DFT results

C6H21BN3P [Cc] was studied in r2SCAN+rVV10, where its energy above hull equals 189 meV/atom, its cohesive energy equals 3.90 eV/atom and its density equals 1.14 g/cm³.
Within r2SCAN+rVV10, K3AgTe4 [Immm] is found to have a mean Bader charge (K) of 0.80 e, a mean Bader charge (Ag) of 0.11 e and a mean Bader charge (Te) of -0.63 e.